DFT results

compound, symmetry, system, method, result
LiSc2Al5, I4/mmm, spin-orbit: if heavy, r2SCAN, "phonon-limited resistivity at 300 K along the best direction in r2SCAN, with any correction for spin-orbit coupling 11.25 μΩ cm; ratio of the highest to the lowest resistivity by direction in r2SCAN, with any correction for spin-orbit coupling 1.18; phonon-limited resistivity at 77 K by Ziman's formula in r2SCAN, with any correction for spin-orbit coupling 1.10 μΩ cm; rise of the phonon-limited resistivity with temperature at 300 K in r2SCAN, with any correction for spin-orbit coupling 0.402 % per K; Drude lifetime of the electrons at 300 K in r2SCAN, with any correction for spin-orbit coupling 18.7 fs; plasma energy in r2SCAN, with any correction for spin-orbit coupling 4.56 eV"
ZrBeSi, P63/mmc, spin-orbit: if heavy, r2SCAN, "phonon-limited resistivity at 300 K along the best direction in r2SCAN, with any correction for spin-orbit coupling 13.72 μΩ cm; ratio of the highest to the lowest resistivity by direction in r2SCAN, with any correction for spin-orbit coupling 1.09; phonon-limited resistivity at 77 K by Ziman's formula 1.23 μΩ cm; rise of the phonon-limited resistivity with temperature at 300 K in r2SCAN, with any correction for spin-orbit coupling 0.436 % per K; Drude lifetime of the electrons at 300 K in r2SCAN, with any correction for spin-orbit coupling 49.5 fs; plasma energy in r2SCAN, with any correction for spin-orbit coupling 2.61 eV"
Sc2Nb2InC3, P6_3/mmc, spin-orbit: if heavy, r2SCAN, "phonon-limited resistivity at 300 K along the best direction in r2SCAN, with any correction for spin-orbit coupling 17.02 μΩ cm; ratio of the highest to the lowest resistivity by direction in r2SCAN, with any correction for spin-orbit coupling 7.11; phonon-limited resistivity at 77 K by Ziman's formula in r2SCAN, with any correction for spin-orbit coupling 3.37 μΩ cm; rise of the phonon-limited resistivity with temperature at 300 K in r2SCAN, with any correction for spin-orbit coupling 0.400 % per K; Drude lifetime of the electrons at 300 K in r2SCAN, with any correction for spin-orbit coupling 12.2 fs; plasma energy in r2SCAN, with any correction for spin-orbit coupling 4.10 eV"
YNbB4, Pbam, -, r2SCAN, "phonon-limited resistivity at 300 K along the best direction in r2SCAN, with any correction for spin-orbit coupling 29.75 μΩ cm"
Ni3Ge, P6_3/mmc, spin-orbit: if heavy, r2SCAN, "phonon-limited resistivity at 300 K along the best direction in r2SCAN, with any correction for spin-orbit coupling 7.15 μΩ cm; ratio of the highest to the lowest resistivity by direction in r2SCAN, with any correction for spin-orbit coupling 3.09; phonon-limited resistivity at 77 K by Ziman's formula in r2SCAN, with any correction for spin-orbit coupling 1.84 μΩ cm; rise of the phonon-limited resistivity with temperature at 300 K in r2SCAN, with any correction for spin-orbit coupling 0.369 % per K; Drude lifetime of the electrons at 300 K 21.3 fs; plasma energy in r2SCAN 4.20 eV"
NiCuAl3, P-3m1, -, r2SCAN, "phonon-limited resistivity at 300 K along the best direction in r2SCAN, with any correction for spin-orbit coupling 4.31 μΩ cm"
RuB, P-6m2, spin-orbit: if heavy, r2SCAN, "phonon-limited resistivity at 300 K along the best direction in r2SCAN, with any correction for spin-orbit coupling 4.98 μΩ cm; ratio of the highest to the lowest resistivity by direction in r2SCAN, with any correction for spin-orbit coupling 3.69; phonon-limited resistivity at 77 K by Ziman's formula in r2SCAN, with any correction for spin-orbit coupling 0.42 μΩ cm; rise of the phonon-limited resistivity with temperature at 300 K in r2SCAN, with any correction for spin-orbit coupling 0.445 % per K; Drude lifetime of the electrons at 300 K in r2SCAN, with any correction for spin-orbit coupling 20.8 fs; plasma energy in r2SCAN, with any correction for spin-orbit coupling 5.98 eV"
Ca2N, R-3m, spin-orbit: if heavy, r2SCAN, "phonon-limited resistivity at 300 K along the best direction in r2SCAN, with any correction for spin-orbit coupling 6.71 μΩ cm; ratio of the highest to the lowest resistivity by direction in r2SCAN, with any correction for spin-orbit coupling 21.25; phonon-limited resistivity at 77 K by Ziman's formula in r2SCAN, with any correction for spin-orbit coupling 0.88 μΩ cm; rise of the phonon-limited resistivity with temperature at 300 K in r2SCAN, with any correction for spin-orbit coupling 0.410 % per K; Drude lifetime of the electrons at 300 K in r2SCAN, with any correction for spin-orbit coupling 62.6 fs; plasma energy in r2SCAN, with any correction for spin-orbit coupling 2.82 eV"
Li3Pd4Be16Si, P-43m, spin-orbit: if heavy, r2SCAN, "phonon-limited resistivity at 300 K along the best direction in r2SCAN, with any correction for spin-orbit coupling 15.42 μΩ cm; ratio of the highest to the lowest resistivity by direction in r2SCAN, with any correction for spin-orbit coupling 1.00; phonon-limited resistivity at 77 K by Ziman's formula in r2SCAN, with any correction for spin-orbit coupling 0.96 μΩ cm; rise of the phonon-limited resistivity with temperature at 300 K 0.491 % per K; Drude lifetime of the electrons at 300 K in r2SCAN, with any correction for spin-orbit coupling 22.8 fs; plasma energy in r2SCAN, with any correction for spin-orbit coupling 3.73 eV"
Zr2B2N, R-3m, spin-orbit: if heavy, r2SCAN, "phonon-limited resistivity at 300 K along the best direction in r2SCAN, with any correction for spin-orbit coupling 12.08 μΩ cm; ratio of the highest to the lowest resistivity by direction in r2SCAN, with any correction for spin-orbit coupling 1.06; phonon-limited resistivity at 77 K by Ziman's formula in r2SCAN, with any correction for spin-orbit coupling 0.82 μΩ cm; rise of the phonon-limited resistivity with temperature at 300 K in r2SCAN, with any correction for spin-orbit coupling 0.470 % per K; Drude lifetime of the electrons at 300 K in r2SCAN, with any correction for spin-orbit coupling 11.3 fs; plasma energy in r2SCAN, with any correction for spin-orbit coupling 5.88 eV"
Zr2GaN, P63/mmc, spin-orbit: if heavy, r2SCAN, "phonon-limited resistivity at 300 K along the best direction in r2SCAN, with any correction for spin-orbit coupling 27.52 μΩ cm; ratio of the highest to the lowest resistivity by direction in r2SCAN, with any correction for spin-orbit coupling 1.19; phonon-limited resistivity at 77 K by Ziman's formula in r2SCAN, with any correction for spin-orbit coupling 4.49 μΩ cm; rise of the phonon-limited resistivity with temperature at 300 K in r2SCAN, with any correction for spin-orbit coupling 0.378 % per K; Drude lifetime of the electrons at 300 K in r2SCAN, with any correction for spin-orbit coupling 10.3 fs; plasma energy in r2SCAN, with any correction for spin-orbit coupling 4.04 eV"